Q: What does DFT-r2SCAN give for the (010) facet of AgCu4Al5 (space group Cm) (thickness t = 6.1 Å) (remark: doubtful: it includes the strain energy of another functional's geometry)?
A: The surface energy per unit area is 1.31 J/m².

Q: What does PBEsol+D3(BJ) give for the (010) facet of Cd3SeTe2 (space group Imm2) (thickness t = 6.7 Å) (remark: doubtful: it includes the strain energy of another functional's geometry)?
A: The surface energy per unit area is 0.56 J/m².

Task: estimate the DFT-PBEsol result for the (001) facet of NiS (space group Fm-3m) (thickness t = 18.6 Å).
Answer: surface energy per unit area 0.47 J/m²

Q: What does RPBE give for the (110) facet of stishovite (SiO2) (thickness t = 12.0 Å) (remark: doubtful: it includes the strain energy of another functional's geometry)?
A: The surface energy per unit area is 0.79 J/m².
In experiments on SiO2 (amorphous), the mean surface energy is 0.26 J/m² (296 K, total surface energy (enthalpy), heat of solution).

Q: What does DFT-r2SCAN give for the (10-10) facet of K2TiF6 (space group P-3m1) (thickness t = 14.8 Å)?
A: The surface energy per unit area is 0.25 J/m².

Task: estimate the DFT-r2SCAN result for the (100) facet of InGa2Sb3 (space group I-4m2) (thickness t = 8.9 Å).
Answer: surface energy per unit area 0.49 J/m²

Task: estimate the DFT-PBEsol result for the (11-20) facet of TiNbN2 (space group P-6m2) (thickness t = 5.8 Å).
Answer: surface energy per unit area 2.89 J/m²

Q: What does MACE-MPA-0 (machine-learned potential) give for the (110) facet of fluorite-type Al2Cu (thickness t = 12.3 Å)?
A: The surface energy per unit area is 1.13 J/m².

Task: estimate the DFT-PBE result for the (111) facet of NaPb3 (space group Pm-3m) (thickness t = 16.8 Å) (remark: doubtful: it includes the strain energy of another functional's geometry).
Answer: surface energy per unit area 0.33 J/m²

Task: estimate the PET-OMAD-S (machine-learned potential) result for the (11-20) facet of GaAlNAs (space group R3m) (thickness t = 5.4 Å).
Answer: surface energy per unit area 0.56 J/m²

Q: What does PET-OMat-S (machine-learned potential) give for the (110) facet of AlFe (space group Pm-3m) (thickness t = 4.0 Å)?
A: The surface energy per unit area is 1.66 J/m².

Q: What does DFT-PBEsol give for the (110) facet of Cs2BrI (space group P4/mmm) (thickness t = 6.2 Å)?
A: The surface energy per unit area is 0.13 J/m².

Q: What does MACE-MPA-0 (machine-learned potential) give for the (11-20) facet of MgZnO2 (space group R3m) (thickness t = 8.2 Å)?
A: The surface energy per unit area is 1.15 J/m².

Q: What does DFT-PBEsol give for the (100) facet of ZrTiGe2Si2 (space group C2) (thickness t = 10.9 Å)?
A: The surface energy per unit area is 1.69 J/m².

Task: estimate the PET-OMat-S (machine-learned potential) result for the (10-10) facet of Hf3CN2 (space group P-3m1) (thickness t = 8.4 Å).
Answer: surface energy per unit area 2.52 J/m²

Q: What does MS2 give for the (110) surface of rock-salt CsCl (space group Fm-3m) (12.2 Å film) (remark: doubtful: it includes the strain energy of another functional's geometry)?
A: The surface energy per unit area is 0.20 J/m².

Q: What does PBE+D3 give for the (11-20) facet of Ga4AlSb5 (space group R3m) (thickness t = 8.7 Å) (remark: doubtful: it includes the strain energy of another functional's geometry)?
A: The surface energy per unit area is 0.64 J/m².

Q: What does DFT-PBEsol give for the (010) facet of SnPbSi4Ge6 (space group Cm) (thickness t = 6.1 Å)?
A: The surface energy per unit area is 1.00 J/m².

Q: What does DFT-PBEsol give for the (110) facet of GaAlP2 (space group Pmc2_1) (thickness t = 10.0 Å)?
A: The surface energy per unit area is 0.82 J/m².

Q: What does DFT-PBEsol give for the (10-10) facet of NiAs-type CrTe (space group P6_3/mmc) (thickness t = 10.5 Å)?
A: The surface energy per unit area is 0.60 J/m².

Task: estimate the r2SCAN+rVV10 result for the (010) facet of TaNb2CN2 (space group Immm) (thickness t = 4.4 Å) (remark: doubtful: it includes the strain energy of another functional's geometry).
Answer: surface energy per unit area 1.52 J/m²

Q: What does AM05 give for the (100) facet of BaPtSi3 (space group I4mm) (thickness t = 4.4 Å) (remark: doubtful: it includes the strain energy of another functional's geometry)?
A: The surface energy per unit area is 1.01 J/m².

Q: What does PET-OMat-S (machine-learned potential) give for the (11-20) facet of MgSnAs2 (space group R3m) (thickness t = 6.4 Å)?
A: The surface energy per unit area is 0.50 J/m².

Q: What does DFT-PBE give for the (001) surface of CaWO4 (space group I41/a) (11.5 Å film)?
A: The surface energy per unit area is 0.41 J/m².